DFT results

| formula | theory | remark | conduction band lineup (film measured from the substrate) [eV] | measured |
|---|---|---|---|---|
| KBiS2(11-20) (R-3m)/CdBr2(0001) (P63mc) [4H polytype] stack | r²SCAN+rVV10 with HSE06 band edges | this method missed its lab check | 0.20 | - |
| AgAlS2(101) (I-42d)/ZnSiAs2(101) (I-42d) stack | r²SCAN+rVV10 | this method missed its lab check | 0.43 | - |
| Bi2O2Se(103) (I4/mmm)/Ba2ZnO3(001) (C2/c) stack | r²SCAN+rVV10 with HSE06 band edges | this method missed its lab check | -2.33 | - |
| P-4m2 Si3Ge(112) [diamond structure (110)] on I-42d CuAlS2(110) | r²SCAN+rVV10 with dielectric-dependent hybrid r²SCAN band edges | not checked against measurements | -0.96 | - |
| Fm-3m PbS(110) on P3221 SiO2(01-11) | r²SCAN+rVV10 with HSE06 band edges | this method missed its lab check | -3.56 | - |
| SrS2(112) (I4/mcm)/Bi2O2Se(103) (I4/mmm) stack | r²SCAN+rVV10 with HSE06 band edges | - | 2.21 | - |
| Ge(110) (Fd-3m)/Si(110) (Fd-3m) stack, fit 3 | hybrid DFT (HSE06) | this method missed its lab check | 0.34 | the interface of Si with Ge: conduction band offset 0.24 eV (in size, 298 K, n-Ge on p-Si heterojunction, capacitance-voltage) |
| ZnSb(010) (Pbca)/KNdTe2(0001) (R-3m) stack | r²SCAN+rVV10 with HSE06 band edges | 4f levels left out; this method missed its lab check | -1.66 | - |
| HfS2(0001) (P-3m1)/PbSe(100) (Fm-3m) stack | r²SCAN+rVV10 with HSE06 band edges | this method missed its lab check | -0.02 | - |
| GeSb2Te4(0001) (R-3m)/Tl2BeF4(100) (Pnma) stack | r²SCAN+rVV10 with HSE06 band edges | this method missed its lab check | -2.46 | - |
| PbS(100) (Fm-3m)/CdSnP2(100) (I-42d) stack | r²SCAN+rVV10 with HSE06 band edges | this method missed its lab check | 0.39 | - |
| F-43m GaAs(110) on Pbca PdSe2(001) | r²SCAN+rVV10 with HSE06 band edges | - | 0.83 | - |
| AlP(110) (F-43m)/BiAlO3(11-20) (R3c) stack | r²SCAN+rVV10 with HSE06 band edges | this method missed its lab check | 0.59 | - |
| BeTe(110) (F-43m)/Bi2O2Te(103) (I4/mmm) stack | r²SCAN+rVV10 with HSE06 band edges | - | 2.41 | - |
| PbS(100) (Fm-3m)/GeO2(100) (P42/mnm) stack | r²SCAN+rVV10 with HSE06 band edges | this method missed its lab check | 0.59 | - |
| Rb3AuO(110) (Pm-3m)/BiAlO3(11-20) (R3c) stack | r²SCAN+rVV10 with HSE06 band edges | this method missed its lab check | -1.03 | - |